DFT results

[r2SCAN] chlorine impurity at the (11-23)[1-100] symmetric tilt boundary in hexagonal close-packed ruthenium, Ru substitutional site, 1.0 Å off the boundary plane, 1 solute/0.83 nm² (remark: this method missed its lab check): segregation energy from substitutional solution in bulk ruthenium (negative when the solute is bound) = -1.74 eV